DFT results

## ordered Cd0.5Hg0.5Se (P-4m2)
r2SCAN+D3(BJ) results
Debye temperature from elastic wave velocities: 154.7 K

## GeC5Si2 (Cm)
DFT-r2SCAN results
volume per atom: 9 Å3/atom

## Sn3SSe5 (Cm), 2D sheet, 4-layer
r2SCAN+D3(BJ) results
remark: doubtful
VBM depth below vacuum: 6.2 eV

## ZrAs2 (Pnma), (001) surface, 9.0 Å film
PET-OMat-S (machine-learned potential) results
surface energy per unit area: 1.1 J m-2

## TiVGe4 (F222)
DFT-r2SCAN results
volume per atom: 15 Å3/atom

## ZrNbCN (P4/mmm), neutral N-on-C antisite, 32-atom cell
DFT-PBE results
DOS near EF (about ±0.4 eV): 0.379 states/eV per atom

## Ag, Pd_Ag defect, 1 out of 27
DFT-PBE results
DOS near EF (about ±0.4 eV): 0.340 states/eV per atom

## Sc (Fm-3m), (111) surface, 5.4 Å film
DFT-r2SCAN results
WF: 3.6 eV
experimental value: Sc (phase not stated): work function 3.5 eV (polycrystal, preferred literature value)

## CaHfCu7Hg3 (Pm)
DFT-PBEsol results
DOS near EF (about ±0.4 eV): 0.475 states/eV per atom

## zinc-blende ZnSe (F-43m)
HSEsol results
theoretical band gap Eg: 2.1 eV
experimental value: band gap 2.6 eV (cubic)

## Hf2Au (I4/mmm), (110) surface, 4.5 Å film
DFT-PBE results
theoretical band gap Eg: 0.0 eV

## Cu2TlTe2 (I4/mmm)
DFT-PBE results
theoretical band gap Eg: 0.0 eV

## AlSb (Cmc21), under +0.5% of biaxial strain in the (11-20) plane
DFT-PBEsol results
lattice parameter along the a axis: 4.334 Å
unit-cell edge length b: 7.570 Å
length of lattice vector c: 7.196 Å

## ordered Sn0.2Si0.8C (P3m1), B_C defect (site 3 of 5), 1 out of 20
DFT-PBEsol results
remark: doubtful
substitution energy E_sub: 1.7 eV

## Ca2NH (P-3m1)
DFT-HSE06 results
theoretical band gap Eg: 2.5 eV

## CaCd2P2 (P-3m1), Si substituting for P, 1 in 12
DFT-r2SCAN results
remark: doubtful
total spin magnetic moment of the cell: 0.011 μ_B
highest spin magnetic moment among all atomic sites: 0.001 μ_B